First-principles data

We ran HSE on KRhTe2 (P-3m1) and found that its calculated widest gap near the Fermi level is 0.956 eV and its calculated gap between filled and empty levels is 0.956 eV.

When a (110)-oriented TiNb2Cu surface (P4mm, tetragonal) (6.9 Å film) is calculated with r²SCAN, the surface energy is 2.10 J/m².

We ran HSE on a neutral copper antisite on the silver site (Cu_Ag) (site 4 of 4) in Ag8Cu (P-3m1, trigonal) (36-atom cell, Ag-rich) (remark: doubtful: it includes the strain energy of another functional's geometry) and found that its formation energy is -0.09 eV.

We ran HSE on a neutral vacancy on the scandium sublattice (V_Sc) (6-fold site) in Sc3AlO6 (C2/m, monoclinic) (40-atom cell, from the pure elements) (remark: doubtful: it includes the strain energy of another functional's geometry) and found that its formation energy is 13.21 eV.

We ran r²SCAN on aluminum replacing zinc (Al_Zn) (site 1 of 4) in Hg3Zn4Te7 (Cm, monoclinic) (1 in 12) and found that its lattice constant a is 7.711 Å, its lattice constant b is 4.495 Å, its lattice constant c is 25.75 Å, its mean distance from the doped site to its 4 nearest neighbours is 2.685 Å and its change in volume per atom is 1.026 %.

When a (110)-oriented GdHg surface (Pm-3m, cubic) (10.4 Å film) is calculated with HSE, the density of states within about 0.2 eV of the Fermi level is 0.701 states/eV per atom, the spin polarisation near the Fermi level is 12.42 % and the largest spin moment on one atom is 7.450 μB.

We ran GGA-PBEsol on a neutral vacancy on the iridium sublattice (V_Ir) in Ti2IrCo2PtAl2 (P-4m2, tetragonal) (32-atom cell, from the pure elements) and found that its formation energy is 2.00 eV.

When a (001)-oriented Pt4AuSn surface (P2_1/m, monoclinic) (20.8 Å film) is calculated with rMS-RPBEl, the work function is 4.98 eV.

When neutral interstitial hydrogen (H_i) in PtPbAsO6 (P312, trigonal) (27-atom cell, from the pure elements) is calculated with HSE (remark: doubtful: it includes the strain energy of another functional's geometry), the formation energy is -1.64 eV.

We ran r²SCAN+D3(BJ)-ATM on hafnium replacing niobium (Hf_Nb) (14-fold site) in Nb4W2Mo3 (P-3m1, trigonal) (1 in 16) (remark: doubtful: the average over energy may be far from the value at the Fermi level itself, and can even change the other way) and found that its density of states within about 0.4 eV of the Fermi level is 0.598 states/eV per atom.

When SrPd2As3P (Imm2) is calculated with r²SCAN, the density is 5.950 g/cm³, the mean distance to the nearest neighbour is 2.480 Å, the lattice constant a is 5.720 Å, the lattice constant b is 7.417 Å, the lattice constant c is 7.317 Å and the mean distance from P to its 4 nearest neighbours is 2.337 Å.

We ran HSE on a (001)-oriented FrCdI3 surface (C2/m, monoclinic) (18.2 Å film) and found that its electron affinity is 2.59 eV.

We ran r²SCAN on Mn4Ru4Rh4Si3Ge (P-43m) and found that its net magnetic moment is 1.02 μB per atom.

We ran r²SCAN on LaPd2SbP (P4/nmm) and found that its lattice constant a is 4.520 Å, its lattice constant c is 10.04 Å, its density is 8.163 g/cm³, its mean distance to the nearest neighbour is 2.690 Å and its shortest distance between two atoms is 2.451 Å.

We ran HSE on antimony replacing silicon (Sb_Si) in stannite-type Cu2HgSiTe4 (1 in 5) (remark: doubtful) and found that its substitution energy is 0.94 eV.

When barium replacing potassium (Ba_K) in K2CN2 (C2/m, monoclinic) (1 in 14) is calculated with r²SCAN+rVV10, the substitution energy is 1.02 eV.